Crystal	Space group	Theory	Result
hexagonal Mg₆In₂Ga	P6̄2m	r2SCAN	Im ε_inter at ħω = 0.5 eV 46; Im ε_inter at ħω = 0.75 eV 43; Im ε_inter at ħω = 1 eV 38; Im ε_inter at ħω = 1.25 eV 38; Im ε_inter at ħω = 1.5 eV 62; Im ε_inter at ħω = 2 eV 42
tetragonal Ni₇GeSb₂P₂	I4/mmm	r2SCAN	Im ε_inter at ħω = 0.5 eV 61; Im ε_inter at ħω = 0.75 eV 55; Im ε_inter at ħω = 1 eV 40; Im ε_inter at ħω = 1.25 eV 51; Im ε_inter at ħω = 1.5 eV 41; Im ε_inter at ħω = 2 eV 21
Sr5Si6	Cmmm	r2SCAN	Im ε_inter at ħω = 0.5 eV 21; Im ε_inter at ħω = 0.75 eV 16; Im ε_inter at ħω = 1 eV 21; Im ε_inter at ħω = 1.25 eV 11; Im ε_inter at ħω = 1.5 eV 6.8; Im ε_inter at ħω = 2 eV 6.1
Sr4Sb2N	I4/mmm	r2SCAN+rVV10	Im ε_inter at ħω = 3 eV 4.6; Im ε_inter at ħω = 5 eV 7.8